When cubic triiron tetraoxide (-1% uniaxial strain along [001]) is calculated with SevenNet-l3i5 (machine-learned potential), the E_strain is 0.317 meV/atom and the uniaxial stress (tension positive) is -0.834 GPa.

When TaNbC (space group P3m1) (-1.5% biaxial strain in the (0001) plane) is calculated with PET-MAD-S 1.6 (machine-learned potential), the E_strain is 8.478 meV/atom and the avg. in-plane stress (+ = tension) is -6.615 GPa.

When YMn3Nb3Ge6 (space group P6mm) (-0.8% biaxial strain in the (0001) plane) is calculated with MACE-MPA-0 (machine-learned potential), the E_strain is 1.727 meV/atom and the avg. in-plane stress (+ = tension) is -2.043 GPa.

We ran RPBE on Sn2GeSiO8 (space group C2) (+1.5% uniaxial strain along [100]) and found that its E_strain is 0.208 meV/atom and its uniaxial stress (tension positive) is 0.263 GPa.

When a freestanding sheet of carbon (+1% biaxial strain in its plane) is calculated with GGA-PBE (remark: doubtful: it includes the strain energy of another functional's geometry), the E_strain is 0.940 meV/atom.

We ran GGA-PBE on TaNb5Mo6Al4 (space group C2) (+2.4% biaxial strain in the (001) plane, other dimensions held) and found that its E_strain is 24.50 meV/atom and its avg. in-plane stress (+ = tension) is 9.807 GPa.

We ran LDA on Ba2AgSb (space group Fm-3m) (+1% biaxial strain in the (110) plane) and found that its E_strain is 1.270 meV/atom and its avg. in-plane stress (+ = tension) is 0.664 GPa.

When MgCd3S4 (space group R3m) (+1.6% uniaxial strain along [0001]) is calculated with GGA-PBEsol, the E_strain is 1.218 meV/atom and the uniaxial stress (tension positive) is 1.123 GPa.

When In3P2As (space group Cm) (-3% biaxial strain in the (001) plane) is calculated with PET-OMat-S+D3(BJ) (machine-learned potential), the E_strain is 17.48 meV/atom and the avg. in-plane stress (+ = tension) is -3.580 GPa.

When Ge3Si5 (space group Amm2) (-2.4% uniaxial strain along [010]) is calculated with r²SCAN, the E_strain is 6.368 meV/atom and the uniaxial stress (tension positive) is -4.085 GPa.

When In8P7As (space group R3) (-1.2% uniaxial strain along [0001]) is calculated with PBE+D3, the E_strain is 0.948 meV/atom and the uniaxial stress (tension positive) is -1.050 GPa.

We ran MACE-MPA-0 (machine-learned potential) on TaNbV2O10 (space group Pm) (+1% uniaxial strain along [010]) and found that its E_strain is 0.752 meV/atom and its uniaxial stress (tension positive) is 1.775 GPa.

When Ga8Se5S3 (space group Cm) (-3.6% biaxial strain in the (100) plane) is calculated with PBE+D3(BJ), the E_strain is 25.34 meV/atom and the avg. in-plane stress (+ = tension) is -4.930 GPa.

We ran GGA-PBEsol on tetragonal perovskite barium metatitanate (+1% biaxial strain in the (100) plane, other dimensions held) and found that its E_strain is 2.376 meV/atom and its avg. in-plane stress (+ = tension) is 2.896 GPa.

We ran SevenNet-l3i5 (machine-learned potential) on W2MoO9 (space group Cmmm) (+1.2% biaxial strain in the (001) plane) and found that its E_strain is 5.623 meV/atom and its avg. in-plane stress (+ = tension) is 4.706 GPa.

When Cu6AlGe (space group Pmm2) (+1% biaxial strain in the (100) plane) is calculated with SevenNet-l3i5 (machine-learned potential), the E_strain is 1.227 meV/atom and the avg. in-plane stress (+ = tension) is 1.541 GPa.